Measurements on unstrained Ga2Se3 (α, sphalerite, F-43m) find a smallest direct gap of 2.1 eV. GW (G0W0 from r2SCAN) gives Ga2Se3 (space group I41md) (-1.2% biaxial strain in the (001) plane) a calculated minimum direct band gap of 3.206 eV. evGW@r2SCAN gives ZnCaSi$_2$N$_4$ (space group No. 82) a calculated minimum direct band gap of 5.076 eV. rMS-RPBEl predicts that RuTaLiGe (space group No. 216) has a calculated minimum direct band gap of 1.723 eV. r2SCAN gives PdAs$_2$ (space group No. 15) a calculated minimum direct band gap of 0.668 eV. HSE06 predicts that ScInSb2S6 (space group R3m) (+3% biaxial strain in the (0001) plane) has a calculated minimum direct band gap of 1.133 eV. RS-DDH gives AuBa$_2$O$_2$Br (space group No. 166) a calculated minimum direct band gap of 4.411 eV. HSE06 predicts that MgS$_2$ (space group No. 205) (-1% biaxial strain in the (001) plane) has a calculated minimum direct band gap of 3.724 eV. HSE06 predicts that Al$_2$Ga$_3$InN$_6$ (space group No. 25) has a calculated minimum direct band gap of 2.685 eV.